Q: What does DFT (LDA) give for Y5Bi4Se in I4/m (remark: doubtful: it includes the strain energy of another functional's geometry)?
A: The formation energy is -1.18 eV/atom.

Q: What does OFR2 give for Hf8Ni4AsP3 in Cm (remark: doubtful: it includes the strain energy of another functional's geometry)?
A: The formation energy is -0.96 eV/atom.

Task: estimate the optPBE-vdW result for Ag2SnGeSi2P6 in P1.
Answer: formation energy -0.03 eV/atom

Q: What does DFT-r2SCAN give for RhTeS2 in R-3m?
A: The formation energy is -0.36 eV/atom.

Task: estimate the DFT-r2SCAN result for Ni3PdTi4 in Cm (remark: doubtful: it includes the strain energy of another functional's geometry).
Answer: formation energy -0.39 eV/atom

Task: estimate the DFT-HSE06 result for Pb4SnSSe4 in R3m.
Answer: formation energy -0.55 eV/atom

Task: estimate the DFT-r2SCAN result for LiFeN in Pmn2_1 (remark: doubtful: it includes the strain energy of another functional's geometry).
Answer: formation energy -0.28 eV/atom

Q: What does MACE-MPA-0 (machine-learned potential) give for VMo in P4/nmm?
A: The formation energy is -0.09 eV/atom.

Q: What does DFT (LDA) give for Zr3Au in P4/mmm (remark: doubtful: it includes the strain energy of another functional's geometry)?
A: The formation energy is -0.31 eV/atom.

Task: estimate the DFT-PBEsol result for Sc3Rh2Ag in P4/mmm.
Answer: formation energy -0.77 eV/atom

Q: What does optB88-vdW give for Zr2IrZn in P2_1/m (remark: doubtful: it includes the strain energy of another functional's geometry)?
A: The formation energy is -0.67 eV/atom.

Task: estimate the DFT-r2SCAN result for Mg3HgTe2Se2 in Cmm2.
Answer: formation energy -0.98 eV/atom

Task: estimate the DFT (LDA) result for CaAg2GaS4 in I-42m (remark: doubtful: it includes the strain energy of another functional's geometry).
Answer: formation energy -0.87 eV/atom

Q: What does r2SCAN+D3(BJ)-ATM give for NbSn2Se6 in C2/m?
A: The formation energy is -0.57 eV/atom.

Q: What does rVV10 give for HfTiPt2Se8 in C2?
A: The formation energy is -0.71 eV/atom.

Q: What does PBEsol+D3(BJ) give for Ba3P2S8 (barium orthothiophosphate) in P-3m1?
A: The formation energy is -1.57 eV/atom.